DFT results

DFT (r2SCAN) gives the 12 non-hydroxyl O atoms (those within 4 Å of the defect) at interstitial H (charge +1; as a hydroxyl; nearest metals Ga at 2.5 Å, Zn at 2.6 Å, Zn at 2.7 Å, In at 2.7 Å and Zn at 3.1 Å) in amorphous InGaZnO4 (remark: not checked against measurements; a learned potential made the glass; without the cell's charged background, about 0.2 eV higher per unit of positive charge) an average defect-induced change in the initial-state O 1s binding energy of the same atoms of 0.12 eV.